First-principles data

Ba$_{2}$ScHfS$_{6}$ (space group Fm-3m) by r²SCAN+rVV10 -> barium electric field gradient (V$_{zz}$) 0.00 ×10²¹ V/m², scandium electric field gradient (V$_{zz}$) 0.00 ×10²¹ V/m², hafnium electric field gradient (V$_{zz}$) 0.00 ×10²¹ V/m², sulfur electric field gradient (V$_{zz}$) -2.84 ×10²¹ V/m², (V$_{xx}$ − V$_{yy}$)/V$_{zz}$ at the S site 0.00, absolute value of eQV_zz/h at the sulfur nucleus 4.76 MHz
Ca$_{2}$CoCuN (space group P4/mmm) by r²SCAN -> calcium electric field gradient (V$_{zz}$) -5.06 ×10²¹ V/m², (V$_{xx}$ − V$_{yy}$)/V$_{zz}$ at the Ca site 0.03, absolute value of eQV_zz/h at the calcium nucleus 4.99 MHz, highest NQR transition frequency for Ca 1.07 MHz, cobalt electric field gradient (V$_{zz}$) -0.58 ×10²¹ V/m², (V$_{xx}$ − V$_{yy}$)/V$_{zz}$ at the Co site 0.00
Ni$_{2}$Cu$_{3}$Zn$_{3}$ (space group P-62m) by r²SCAN -> nickel electric field gradient (V$_{zz}$) 0.39 ×10²¹ V/m², (V$_{xx}$ − V$_{yy}$)/V$_{zz}$ at the Ni site 0.00, absolute value of eQV_zz/h at the nickel nucleus 1.51 MHz, highest NQR transition frequency for Ni 0.756 MHz, copper electric field gradient (V$_{zz}$) 1.60 ×10²¹ V/m², (V$_{xx}$ − V$_{yy}$)/V$_{zz}$ at the Cu site 0.57
BaY$_{2}$Zn$_{6}$ (space group P6/mmm) by r²SCAN -> zinc electric field gradient (V$_{zz}$) 7.16 ×10²¹ V/m², (V$_{xx}$ − V$_{yy}$)/V$_{zz}$ at the Zn site 0.38, absolute value of eQV_zz/h at the zinc nucleus 21.1 MHz, highest NQR transition frequency for Zn 6.17 MHz
RbTaS3 (space group P2_1/m, no. 11) by r²SCAN+rVV10 -> rubidium electric field gradient (V$_{zz}$) 3.00 ×10²¹ V/m², (V$_{xx}$ − V$_{yy}$)/V$_{zz}$ at the Rb site 0.11, absolute value of eQV_zz/h at the rubidium nucleus 9.68 MHz, highest NQR transition frequency for Rb 4.85 MHz, tantalum electric field gradient (V$_{zz}$) 10.9 ×10²¹ V/m², (V$_{xx}$ − V$_{yy}$)/V$_{zz}$ at the Ta site 0.94
Ba$_{3}$Zn$_{2}$Sn$_{7}$ (space group Cmmm) by r²SCAN -> zinc electric field gradient (V$_{zz}$) 0.73 ×10²¹ V/m², (V$_{xx}$ − V$_{yy}$)/V$_{zz}$ at the Zn site 0.01, absolute value of eQV_zz/h at the zinc nucleus 2.16 MHz, highest NQR transition frequency for Zn 0.649 MHz
La2Mg5Zn12 (space group R-3m) by r²SCAN -> lanthanum electric field gradient (V$_{zz}$) -1.26 ×10²¹ V/m², (V$_{xx}$ − V$_{yy}$)/V$_{zz}$ at the La site 0.00, absolute value of eQV_zz/h at the lanthanum nucleus 6.25 MHz, highest NQR transition frequency for La 1.34 MHz
Mg$_{6}$Cu$_{6}$Zn (space group P6/mmm) by r²SCAN -> copper electric field gradient (V$_{zz}$) -5.22 ×10²¹ V/m², (V$_{xx}$ − V$_{yy}$)/V$_{zz}$ at the Cu site 0.52, absolute value of eQV_zz/h at the copper nucleus 27.8 MHz, highest NQR transition frequency for Cu 14.5 MHz, zinc electric field gradient (V$_{zz}$) 2.12 ×10²¹ V/m², (V$_{xx}$ − V$_{yy}$)/V$_{zz}$ at the Zn site 0.00
MgPdAu (space group P63/mmc) by r²SCAN -> magnesium electric field gradient (V$_{zz}$) 1.28 ×10²¹ V/m², (V$_{xx}$ − V$_{yy}$)/V$_{zz}$ at the Mg site 0.00, absolute value of eQV_zz/h at the magnesium nucleus 6.16 MHz, highest NQR transition frequency for Mg 1.85 MHz, palladium electric field gradient (V$_{zz}$) -5.71 ×10²¹ V/m², (V$_{xx}$ − V$_{yy}$)/V$_{zz}$ at the Pd site 0.00
V2FeCo2 (space group Cmc21) by r²SCAN -> iron electric field gradient (V$_{zz}$) -2.29 ×10²¹ V/m², (V$_{xx}$ − V$_{yy}$)/V$_{zz}$ at the Fe site 0.91
C$_{3}$H$_{5}$N$_{5}$O (space group P2$_{1}$/c) by r²SCAN+rVV10 -> oxygen electric field gradient (V$_{zz}$) -13.2 ×10²¹ V/m², (V$_{xx}$ − V$_{yy}$)/V$_{zz}$ at the O site 0.72, absolute value of eQV_zz/h at the oxygen nucleus 8.17 MHz, highest NQR transition frequency for O 2.27 MHz
CsBe$_{2}$MoF$_{8}$ (space group R-3) by r²SCAN+U -> cesium electric field gradient (V$_{zz}$) 9.70 ×10²¹ V/m², (V$_{xx}$ − V$_{yy}$)/V$_{zz}$ at the Cs site 0.00, absolute value of eQV_zz/h at the cesium nucleus 0.804 MHz, highest NQR transition frequency for Cs 0.172 MHz, beryllium electric field gradient (V$_{zz}$) -0.40 ×10²¹ V/m², (V$_{xx}$ − V$_{yy}$)/V$_{zz}$ at the Be site 0.00
C$_{9}$H$_{15}$NO$_{7}$S (space group P1) by r²SCAN+rVV10 -> nitrogen electric field gradient (V$_{zz}$) -9.13 ×10²¹ V/m², (V$_{xx}$ − V$_{yy}$)/V$_{zz}$ at the N site 0.50, absolute value of eQV_zz/h at the nitrogen nucleus 4.51 MHz, highest NQR transition frequency for N 3.94 MHz, sulfur electric field gradient (V$_{zz}$) 6.56 ×10²¹ V/m², (V$_{xx}$ − V$_{yy}$)/V$_{zz}$ at the S site 0.54
FeRu$_{4}$Al$_{5}$ (space group P4/mmm) by r²SCAN -> iron electric field gradient (V$_{zz}$) 1.67 ×10²¹ V/m², (V$_{xx}$ − V$_{yy}$)/V$_{zz}$ at the Fe site 0.94
Na$_{2}$BaPbBr$_{6}$ (space group R3) by r²SCAN+rVV10 -> barium electric field gradient (V$_{zz}$) 4.55 ×10²¹ V/m², (V$_{xx}$ − V$_{yy}$)/V$_{zz}$ at the Ba site 0.00, absolute value of eQV_zz/h at the barium nucleus 25.9 MHz, highest NQR transition frequency for Ba 13.0 MHz, lead electric field gradient (V$_{zz}$) 1.74 ×10²¹ V/m², (V$_{xx}$ − V$_{yy}$)/V$_{zz}$ at the Pb site 0.00
La3Zn3Al2 (space group Cmcm) by r²SCAN -> aluminum electric field gradient (V$_{zz}$) 0.65 ×10²¹ V/m², (V$_{xx}$ − V$_{yy}$)/V$_{zz}$ at the Al site 0.70, absolute value of eQV_zz/h at the aluminum nucleus 2.30 MHz, highest NQR transition frequency for Al 0.638 MHz
Y$_{5}$CoAg$_{2}$ (space group Pbam) by r²SCAN -> cobalt electric field gradient (V$_{zz}$) 3.34 ×10²¹ V/m², (V$_{xx}$ − V$_{yy}$)/V$_{zz}$ at the Co site 0.78, absolute value of eQV_zz/h at the cobalt nucleus 33.9 MHz, highest NQR transition frequency for Co 6.80 MHz, silver electric field gradient (V$_{zz}$) -13.1 ×10²¹ V/m², (V$_{xx}$ − V$_{yy}$)/V$_{zz}$ at the Ag site 0.28
Ti$_{3}$Nb$_{2}$C$_{4}$ (space group C2/m) by r²SCAN -> niobium electric field gradient (V$_{zz}$) -8.40 ×10²¹ V/m², (V$_{xx}$ − V$_{yy}$)/V$_{zz}$ at the Nb site 0.30, absolute value of eQV_zz/h at the niobium nucleus 65.0 MHz, highest NQR transition frequency for Nb 10.8 MHz
PuHBr4 (space group P-1) by r²SCAN+rVV10 -> hydrogen electric field gradient (V$_{zz}$) 0.59 ×10²¹ V/m², (V$_{xx}$ − V$_{yy}$)/V$_{zz}$ at the H site 0.03, absolute value of eQV_zz/h at the hydrogen nucleus 0.041 MHz, highest NQR transition frequency for H 0.031 MHz
ZnPtF5 (space group C2/c) by r²SCAN -> zinc electric field gradient (V$_{zz}$) 3.50 ×10²¹ V/m², (V$_{xx}$ − V$_{yy}$)/V$_{zz}$ at the Zn site 0.36, absolute value of eQV_zz/h at the zinc nucleus 10.3 MHz, highest NQR transition frequency for Zn 3.02 MHz
BaNd$_{2}$Sc$_{2}$O$_{7}$ (space group P4$_{2}$/mnm) by r²SCAN -> barium electric field gradient (V$_{zz}$) -10.6 ×10²¹ V/m², (V$_{xx}$ − V$_{yy}$)/V$_{zz}$ at the Ba site 0.59, absolute value of eQV_zz/h at the barium nucleus 60.2 MHz, highest NQR transition frequency for Ba 31.8 MHz, scandium electric field gradient (V$_{zz}$) 2.41 ×10²¹ V/m², (V$_{xx}$ − V$_{yy}$)/V$_{zz}$ at the Sc site 0.36
CrFe2Ni9 (space group P4/mmm) by r²SCAN -> chromium electric field gradient (V$_{zz}$) -0.72 ×10²¹ V/m², (V$_{xx}$ − V$_{yy}$)/V$_{zz}$ at the Cr site 0.00, absolute value of eQV_zz/h at the chromium nucleus 2.60 MHz, highest NQR transition frequency for Cr 1.30 MHz, iron electric field gradient (V$_{zz}$) -0.02 ×10²¹ V/m²
ZnTiV(PO$_{4}$)$_{3}$ (space group Cc) by r²SCAN+U -> zinc electric field gradient (V$_{zz}$) -2.42 ×10²¹ V/m², (V$_{xx}$ − V$_{yy}$)/V$_{zz}$ at the Zn site 0.34, absolute value of eQV_zz/h at the zinc nucleus 7.14 MHz, highest NQR transition frequency for Zn 2.09 MHz, titanium electric field gradient (V$_{zz}$) -0.49 ×10²¹ V/m², (V$_{xx}$ − V$_{yy}$)/V$_{zz}$ at the Ti site 0.58
Li$_{4}$Pu$_{3}$AsS$_{8}$ (space group R-3m) by r²SCAN -> arsenic electric field gradient (V$_{zz}$) -3.31 ×10²¹ V/m², (V$_{xx}$ − V$_{yy}$)/V$_{zz}$ at the As site 0.00, absolute value of eQV_zz/h at the arsenic nucleus 24.9 MHz, highest NQR transition frequency for As 12.4 MHz